DFT results

According to HSE06 hybrid DFT, KCeBr3 in C2/m has a calculated band gap of 1.00 eV.